First-principles data

r2SCAN predicts that tetragonal HfSiO₄ [P-42₁m] (pressurized to 10 GPa) has an effective mass of electrons of 1.62 m_0.

PBEsol predicts that trigonal GaAlP₂ [P3m1] has a direction-averaged hole mass m_h (harmonic mean) of 0.337 m_0.